DFT results

| formula | symmetry | case | method | remark | conduction band minimum below the vacuum level [eV] | experimental value |
|---|---|---|---|---|---|---|
| K4SnO4 (101) | No. 2 | K termination above K and O, from the bulk band edges | r2SCAN meta-GGA | - | 0.55 | - |
| NaPrTe2 | Fd-3m | (100) surface, ending in NaPrTe2 over NaPrTe2, from the bulk band edges | r2SCAN+rVV10 | 4f levels left out | 3.72 | - |
| double perovskite Ba2YBiO6 (100) | No. 225 | Ba2O2 termination above YBiO4, from the bulk band edges | r2SCAN meta-GGA | - | 1.82 | - |
| GdCu2O4 (11-1) | No. 15 | O termination above O and 3 Cu, from the bulk band edges | r2SCAN meta-GGA | - | 6.40 | - |
| paracelsian-type SrGa2Si2O8 (102) | - | GaO2 termination above Ga, from the bulk band edges | r2SCAN meta-GGA | - | 2.88 | - |
| Sr3AlN3 (100) | No. 14 | 2 Sr termination above N, from the bulk band edges | r2SCAN meta-GGA | The ionisation energy lies outside the usual range, so it may be wrong | -0.55 | - |
| hexagonal ZnIn2S4 (0001) | No. 164 | S termination above In, from the bulk band edges | HSE06 hybrid DFT | - | 4.22 | - |
| Sc2GeO5 (100) | No. 15 | O termination above ScO, GeO, ScO, O, O, ScO, GeO, ScO, O, O and ScO, from the bulk band edges | HSE06 hybrid DFT | - | 1.47 | - |
| CsSb(PO4)2 | P-3 | (0001) surface, ending in half a plane of Cs over O, from the bulk band edges | r2SCAN meta-GGA | - | 1.68 | - |
| MgGaF5 | C2221 | (001) surface, ending in half a plane of F over F, from the bulk band edges | HSE06 hybrid DFT | - | 3.67 | - |
| InGa7N8 | Cm | (001) surface, ending in Ga2N2 over N, from the bulk band edges | HSE06 hybrid DFT | - | 3.38 | - |
| stannite-type Cu2ZnSiTe4 (101) | - | a half-occupied layer of Zn termination above Te, from the bulk band edges | HSE06 hybrid DFT | - | 4.17 | - |
| Bi2O2S (110) | No. 58 | Bi termination above O, from the bulk band edges | HSE06 hybrid DFT | - | 3.40 | - |
| HgF2 | Fm-3m | (110) surface, ending in HgF2 over HgF2, from the bulk band edges | HSE06 hybrid DFT | - | 5.68 | - |
| V2MoO8 | Cmm2 | (150) surface, ending in half a plane of O over O, from the bulk band edges | HSE06 hybrid DFT | - | 7.28 | - |
| CaV4O9 (001) | No. 85 | Ca termination above 4 O and 4 V, from the bulk band edges | HSE06 hybrid DFT | - | 1.39 | - |
| Sr5Cu2O8 (110) | No. 139 | a half-occupied layer of Sr termination above 4 O, from the bulk band edges | r2SCAN meta-GGA | The ionisation energy lies outside the usual range, so it may be wrong | 0.49 | - |
| BeZnSi2P4 | I-4 | (001) surface, ending in half a plane of P over ZnSi, from the bulk band edges | HSE06 hybrid DFT | - | 4.27 | - |
| LiGaCl4 (001) | No. 14 | 2 Cl termination above Li, from the bulk band edges | HSE06 hybrid DFT | - | 2.79 | - |
| Nb2RuPtSn2 | I-42d | (110) surface, ending in Nb2RuPtSn2 over Nb2RuPtSn2, from the bulk band edges | HSE06 hybrid DFT | - | 3.60 | - |
| hexagonal GaP (21-30) | - | GaP termination above GaP, from the bulk band edges | HSE06 hybrid DFT | - | 3.41 | GaP (cubic, F-43m): electron affinity = 4 eV |
| BaSm2PtO5 | P4/mbm | (100) surface, ending in Sm over 2 O, from the bulk band edges | r2SCAN meta-GGA | 4f levels left out | 0.59 | - |
| monoclinic GaAlO3 | C2/m | (20-1) surface, ending in half a plane of Al over 2 O, from the bulk band edges | HSE06 hybrid DFT | - | 3.39 | - |
| AlF3 (110) | No. 221 | a half-occupied layer of F termination above AlF, from the bulk band edges | r2SCAN meta-GGA | - | 4.32 | - |